Task: estimate the DFT (PBEsol) result for Fe6SnGe in P4/mmm.
Answer: volume 12.3 Å³/atom